First-principles data

r²SCAN on HSE06 geometries predicts that substitutional Mg on the B site paired with a N vacancy in cubic boron nitride (charge +1, spin 1/2, about C3v symmetry, nucleus: B with 4 N at 1.55 to 1.57 Å, 2.58 Å from the atom with the most spin, mean of 3 alike) (remark: the sign means little, as η is near 1) has a boron-11 quadrupole coupling constant (QCC) of -0.34 MHz.